Simulation summary

Ir2Co in C2/m, no. 12
functional: r2SCAN
magnetization M: 0.8 μB per atom

PuRu2Si2 (100) surface in I4/mmm, no. 139, d_slab = 4.1 Å
functional: r2SCAN+SOC
magnetization M: 0.9 μB per atom

KPrO2 in R-3m, (11-20) surface, 3.6 Å film
functional: HISS
magnetization M: 0.5 μB per atom

FePt2 (001) surface in I41/amd, no. 141, d_slab = 23.0 Å
functional: HSE06
remark: doubtful: the cells may be in different spin or electronic states, so their differences needn't come from the stated change
magnetization M: 1.4 μB per atom